Within DFT-r2SCAN, a (110)-oriented surface of Ga2PBi (I-42d) (film 4.2 angstroms in thickness) is found to have a surface energy of 0.43 J/m2.

A (010)-oriented surface of TeSe (P212121) (film 13.1 angstroms in thickness) was studied in DFT-r2SCAN, where its vacuum work function equals 5.04 eV.

Within SOGGA, intermetallic Pt8Cu (I4/mmm) is found to have an average DOS within approximately ±0.4 eV of the Fermi level of 1.353 states/eV per atom.

The neutral H(i) defect in zirconium tin selenide Zr2Sn3Se10 (C2/m) (relative to the pure elements, supercell of 30 atoms) was studied in vdW-DF-C09 (remark: doubtful: it includes the strain energy of another functional's geometry), where its formation enthalpy equals 0.37 eV.

Within PET-MAD-S 1.6 (machine-learned potential), intermetallic ScHfIr2 (P4/mmm) is found to have a softest optical mode frequency at q = 0 (negative if unstable) of 73.11 cm^-1.

Within rev-vdW-DF2, intermetallic Pd2AuAgSn4 (P-3m1) is found to have an average DOS within approximately ±0.4 eV of the Fermi level of 0.414 states/eV per atom.

Within DFT-PBEsol, Pt2NiIn4 (R-3m) is found to have a mean atomic volume of 20.0 Å3/atom.

A (11-20)-oriented surface of Ti4InSiC2 (P-6m2) (film 4.6 angstroms in thickness) was studied in vdW-DF2, where its average DOS within approximately ±0.2 eV of the Fermi level equals 0.732 states/eV per atom.

Within r2SCAN0, BaTeO4 (barium tellurate) (P21/c) is found to have a calculated largest gap near EF of 5.644 eV and a calculated HOMO-LUMO gap of 5.644 eV.

Within DFT-PBEsol, the Ga(Ge) defect in Na2GeS3 (P21/c) (x_Ga = 12.5%) (remark: doubtful: the moment doesn't fit the electron count, so bands are partly filled on this k-mesh) is found to have a total spin magnetic moment of the cell of 0.747 Bohr magnetons and a highest spin moment of any atom of 0.152 Bohr magnetons.

Within DFT (LDA), intermetallic ZrTi5Fe4Cu2 (I4/mmm) is found to have a formation energy per atom of -0.32 eV/atom.

BeHg2ZnSeTe3 (Pm) was studied in PET-MAD-S 1.6 (machine-learned potential), where its bulk modulus K equals 46 GPa.

A (11-20)-oriented surface of TiSiC2 (R3m) (film 6.3 angstroms in thickness) was studied in sX-LDA (remark: doubtful: the cells may differ in a second way, such as a distortion that only some of them made, so their differences needn't come from the stated change), where its calculated energy band gap equals 0.84 eV.

Ta2Pt2Se5Te3 (P3m1) was studied in r2SCAN+D3(BJ), where its cell parameter a equals 3.694 angstrom and its lattice constant c equals 24.38 angstrom.

A (10-10)-oriented surface of tantalum ruthenium nitride Ta2RuN3 (P-62m) (film 8.9 angstroms in thickness) was studied in DFT-HSE06, where its vacuum work function equals 4.58 eV.

HgZn4S3Te2 (R3m) was studied in SevenNet-l3i5 (machine-learned potential), where its softest optical mode frequency at q = 0 (negative if unstable) equals 25.69 cm^-1.